DFT results

Within PBEsol, B₃P₂As (space group Pmm2) (at p = 4 GPa) (remark: without LO-TO splitting) is found to have a highest zone-center phonon of 815 cm⁻¹.
Within SevenNet-0 (machine-learned potential), KBa₂PtO₆ (space group P4/mmm) (remark: without LO-TO splitting) is found to have a highest zone-center phonon of 724 cm⁻¹.
Within PBEsol, Ca₂MgAg₄Cd₃ (space group P4̄m2) (remark: without LO-TO splitting) is found to have a highest zone-center phonon of 227 cm⁻¹.
Within PBEsol, Ca₃Cr₂O₇ (space group I4/mmm) (remark: not the ground state; without LO-TO splitting) is found to have a highest zone-center phonon of 643 cm⁻¹.
Sr₂MgO₂I₂ (space group C2/m) was studied in PBEsol (remark: without LO-TO splitting), where its highest zone-center phonon equals 639 cm⁻¹.
Within PBEsol, ordered Si₀.₅Sn₀.₅ (space group P6₃mc) (remark: without LO-TO splitting) is found to have a highest zone-center phonon of 345 cm⁻¹.
Within MACE-MPA-0 (machine-learned potential), Cu₄Hf₂Te₅S (space group Cm) (remark: without LO-TO splitting) is found to have a highest zone-center phonon of 266 cm⁻¹.
VTa₂TiN₄ (space group P3m1) was studied in MACE-MPA-0 (machine-learned potential) (remark: without LO-TO splitting), where its highest zone-center phonon equals 515 cm⁻¹.
Within PET-OMAD-S (machine-learned potential), Ti₃WC₂N₂ (space group R3̄m) (remark: without LO-TO splitting) is found to have a highest zone-center phonon of 709 cm⁻¹.
Within r2SCAN, ordered Ge₀.₅Si₀.₅O₂ (space group I4₁md) ((001) biaxial strain, ε_∥ = +3%, ε_⊥ = 0) (remark: without LO-TO splitting) is found to have a highest zone-center phonon of 843 cm⁻¹.
PbHgSSe (space group R3̄m) was studied in PET-MAD-S 1.6 (machine-learned potential) (remark: without LO-TO splitting), where its highest zone-center phonon equals 200 cm⁻¹.
Within r2SCAN, KNaAl₂Ge₂ (space group P4mm) (at p = 4 GPa) (remark: without LO-TO splitting) is found to have a highest zone-center phonon of 359 cm⁻¹.
Ca₂SnTe₃ (space group P3̄m1) was studied in PBEsol (remark: without LO-TO splitting), where its highest zone-center phonon equals 214 cm⁻¹.
Hf2TaSi2Ge (space group Cmmm) was studied in PET-MAD-S 1.6 (machine-learned potential) (remark: without LO-TO splitting), where its highest zone-center phonon equals 351 cm⁻¹.
CdScAu (space group P6̄2m) was studied in PET-OMat-S (machine-learned potential) (remark: without LO-TO splitting), where its highest zone-center phonon equals 189 cm⁻¹.
NbMoSnC (space group P3̄m1) was studied in PET-OMAD-S (machine-learned potential) (remark: without LO-TO splitting), where its highest zone-center phonon equals 631 cm⁻¹.
Within MACE-MPA-0 (machine-learned potential), UIrSb (space group F4̄3m) (remark: without LO-TO splitting) is found to have a highest zone-center phonon of 145 cm⁻¹.
Within WC, Mg2Y3Tl (space group P-3m1) (remark: without LO-TO splitting) is found to have a highest zone-center phonon of 233 cm⁻¹.
Within PET-MAD-S 1.6+D3(BJ) (machine-learned potential), C₁₀H₄Br₄N₂ (space group Cc) (at p = 4 GPa) (remark: without LO-TO splitting) is found to have a highest zone-center phonon of 3267 cm⁻¹.
MgAu2GeSe4 (space group I-42m) was studied in N12 (remark: without LO-TO splitting), where its highest zone-center phonon equals 268 cm⁻¹.
Within HSEsol, SrRuO₃ (space group P2₁/m) (remark: without LO-TO splitting) is found to have a highest zone-center phonon of 770 cm⁻¹.
Within PBEsol, Ca6Si2NF (space group Fm-3m) (remark: without LO-TO splitting) is found to have a highest zone-center phonon of 469 cm⁻¹.
NiAgAl₂ (space group Fm3̄m) was studied in AM05 (remark: without LO-TO splitting), where its highest zone-center phonon equals 292 cm⁻¹.
AgNbWO₆ (space group P4̄2₁m) was studied in PET-OMAD-S (machine-learned potential) (remark: without LO-TO splitting), where its highest zone-center phonon equals 930 cm⁻¹.